Calculated properties

When TiNbMo2O6 in R3 is calculated with GGA-PBEsol, the magnetic moment per atom is 0.1 μB/atom.
When CsTbS2 in P63/mmc is calculated with HISS, the calculated band gap is 3.4 eV.
We ran r²SCAN on Y3LuCo4 in Cm and found that its cell volume per atom is 20 Å³/atom.
We ran GGA-PBEsol on In5N2As2Sb in R3m and found that its formation energy per atom is 0.2 eV/atom.
When ordered Hg0.5Cd0.5Se0.5Te0.5 in I212121 is calculated with GGA-PBEsol, the formation energy per atom is -0.3 eV/atom.
We ran TM on B1 cadmium sulfide ((111) biaxial strain, ε = +2%) and found that its strain energy is 5.553 meV per atom and its mean in-plane stress σ_∥ (positive = tensile) is 2.376 GPa.
When ZrSi3CGe3 in Amm2 is calculated with DFT-LDA, the calculated band gap is 0.0 eV.
When ScRhNi2 in P4/mmm is calculated with MS-B86bl, the DOS near E_F (about ±0.2 eV) is 0.749 states/eV per atom, the Fermi velocity averaged over the Fermi surface is 3.488 10⁵ m/s, the spin polarization near the Fermi level is -21.96 % and the max. atomic spin moment m_s is 0.483 Bohr magnetons.
When GeSi6C in P3m1 (+1.5% biaxial strain in the (0001) plane) is calculated with r²SCAN, the out-of-plane strain ε_⊥ for the (0001) orientation is -0.463 %.
When MgSeF in C2/m is calculated with SevenNet-0 (machine-learned potential) (remark: without LO-TO splitting), the ω_max(Γ) is 353 1/cm.
When 15R-zinc sulfide ((0001) in-plane biaxial strain of +1.6%, no out-of-plane cell relaxation) is calculated with PET-OMAD-S (machine-learned potential), the strain energy is 5.267 meV per atom and the mean in-plane stress σ_∥ (positive = tensile) is 2.665 GPa.
When ordered GeTe0.25Se0.75 in R3m is calculated with r²SCAN (remark: doubtful: it includes the strain energy of another functional's geometry), the formation energy per atom is -0.1 eV/atom.
When K2MnCl4Br2 in I4/mmm ((001) biaxial strain, ε = +2.4%) is calculated with DD-r²SCANH, the max. atomic spin moment m_s is 3.533 Bohr magnetons.
We ran GGA-PBEsol on CaSbO2Cl in P21/m ((001) biaxial strain, ε = +1%) and found that its frequency of the lowest Γ-point optical mode (negative values denote imaginary frequencies) is 81.81 1/cm, its one-third of the trace of the high-frequency dielectric tensor is 4.006 and its long-wavelength index of refraction (isotropic average) is 2.002.
When HfSnS4 in C2/m is calculated with rev-vdW-DF2, the formation energy per atom is -1.1 eV/atom.
We ran GGA-PBEsol on B3P2Sb in P3m1 (remark: without LO-TO splitting) and found that its ω_max(Γ) is 794 1/cm.
When CaPtGe in Imm2 (at p = 4.5 GPa) is calculated with r²SCAN+SOC, the DOS near E_F (about ±0.2 eV) is 0.322 states/eV per atom.
When LaSe2 in C2/m is calculated with GGA-PBEsol (remark: without LO-TO splitting), the ω_max(Γ) is 215 1/cm.
We ran GGA-PBEsol on MgCu2SiS4 in Pmn21 ((010) in-plane biaxial strain of -3.6%, no out-of-plane cell relaxation) and found that its frequency of the lowest Γ-point optical mode (negative values denote imaginary frequencies) is 45.00 1/cm, its one-third of the trace of the high-frequency dielectric tensor is 7.031 and its long-wavelength index of refraction (isotropic average) is 2.652.
We ran GGA-PBEsol on BeCd3Te3Se in R3m and found that its calculated band gap is 1.0 eV.
We ran r²SCAN on BaRhAu2 in R-3m and found that its formation energy per atom is -0.4 eV/atom.
We ran SevenNet-0 (machine-learned potential) on Tl2PbI3Cl in Cm (remark: doubtful: it relaxed to a cell whose proportions differ from the given one's by over 8%) and found that its bulk modulus is 10 GPa.
We ran GGA-PBEsol on Li3InAl2S6 in I-4 and found that its formation energy per atom is -1.2 eV/atom.
We ran HLE17 on ZnAl2HfO6 in R3 and found that its conduction-band effective mass is 0.63 m_e.